InGaVF6 (P312, #149) by r2SCAN+U => In 5s electron count per atom (filled states) 1.9, occupied In 5s band center relative to the valence band maximum -2.71 eV, In 5p electron count per atom (filled states) 0.3, occupied In 5p band center relative to the valence band maximum -6.33 eV, Ga 4s electron count per atom (filled states) 0.4, occupied Ga 4s band center relative to the valence band maximum -9.38 eV
Cs3AlGe2O7 (C2/c) by r2SCAN => Cs 5p electron count per atom (filled states) 5.9, occupied Cs 5p band center relative to the valence band maximum -6.61 eV, Al 3p electron count per atom (filled states) 0.7, occupied Al 3p band center relative to the valence band maximum -3.57 eV, Ge 4s electron count per atom (filled states) 0.6, occupied Ge 4s band center relative to the valence band maximum -6.91 eV
AcB2O4Br (P-1, #2) by r2SCAN => Ac 6d electron count per atom (filled states) 1.1, occupied Ac 6d band center relative to the valence band maximum -3.16 eV, Ac 5f electron count per atom (filled states) 0.4, occupied Ac 5f band center relative to the valence band maximum -2.72 eV, B 2p electron count per atom (filled states) 1.1, occupied B 2p band center relative to the valence band maximum -6.06 eV
Y2SiAs (Cmcm, #63) by r2SCAN => Y 4d electron count per atom (filled states) 2.1, Si 3p electron count per atom (filled states) 3.0, band center ε_3p − E_F of occupied Si states -2.93 eV, As 4s electron count per atom (filled states) 1.5, band center ε_4s − E_F of occupied As states -10.79 eV, As 4p electron count per atom (filled states) 3.9
CsCl-type NiBe by r2SCAN => Ni 3d electron count per atom (filled states) 8.8, band center ε_3d − E_F of occupied Ni states -2.69 eV
Cu2S (P21, #4) by r2SCAN => Cu 3d electron count per atom (filled states) 9.7, band center ε_3d − E_F of occupied Cu states -2.42 eV, S 3p electron count per atom (filled states) 4.9, band center ε_3p − E_F of occupied S states -4.39 eV
MnCoP (Pnma, #62) by r2SCAN => Mn 3d electron count per atom (filled states) 5.7, band center ε_3d − E_F of occupied Mn states -2.80 eV, Co 3d electron count per atom (filled states) 8.0, band center ε_3d − E_F of occupied Co states -2.34 eV, P 3p electron count per atom (filled states) 3.8, band center ε_3p − E_F of occupied P states -5.71 eV
Zn3Sb2(NH3)12S8·2NH3 (P-1, #2) by r2SCAN+rVV10 => Zn 3d electron count per atom (filled states) 10, occupied Zn 3d band center relative to the valence band maximum -4.99 eV, Sb 5s electron count per atom (filled states) 1.3, occupied Sb 5s band center relative to the valence band maximum -10.37 eV, Sb 5p electron count per atom (filled states) 2.5, occupied Sb 5p band center relative to the valence band maximum -5.46 eV